First-principles data

AsO3Tl (No. 148) by r²SCAN -> volume 17 Å³ per atom
Mn2Pd (No. 139) by r2SCAN+rVV10 -> volume 15 Å³ per atom